ordered AgTe0.25Se0.25S1.5 (P1) was studied in r2SCAN, where its ΔH_mix relative to Ag2TeS3 (Cc) and Ag2SeS3 (Cc) equals 2.112 meV/atom.